Compound  Space group  System  Theory  Density of states within about 0.2 eV of the Fermi energy [states/eV per atom]
NbWS2Se2  Cm  sheet, 2 layers  PBE+D3(BJ)  0.526
(0001)-oriented Cu3Sn surface  P63/mmc  film 8.5 angstroms in thickness  rSCAN  0.271
NiSi  Pmmn  (001) surface, 14.0 Å film  PBE  0.388
(101)-oriented β-Sn surface  -  film 5.7 angstroms in thickness  PBE  0.407
(100)-oriented SnSi4CGe4 surface  Imm2  film 3.8 angstroms in thickness  PBE  0.208
(11-20)-oriented ZrTiC surface  R3m  film 6.4 angstroms in thickness  PW91  0.987
(010)-oriented TaIrSi2 surface  Pmn21  film 11.2 angstroms in thickness  PBE  0.629
Sr2CuO3  Immm  -  RPBE+U  0.123